Calculated properties

Q: What does PBE+D3(BJ) give for yttrium(III) iodide in P-31m (remark: without LO-TO splitting)?
A: The highest optical phonon frequency at Γ is 190 1/cm.

Q: What does PW91 give for AlGaP2 in P3m1 (at 1 GPa) (remark: without LO-TO splitting)?
A: The highest optical phonon frequency at Γ is 431 1/cm.

Task: estimate the GFN1-xTB (tight binding) result for a two-dimensional crystal of MoWSe4 (+0.75% in-plane uniaxial strain perpendicular to the shortest lattice vector) (remark: without LO-TO splitting).
Answer: highest optical phonon frequency at Γ 307 1/cm

Task: estimate the PBE+D3(BJ) result for Al2SeS in P63mc (remark: without LO-TO splitting).
Answer: highest optical phonon frequency at Γ 479 1/cm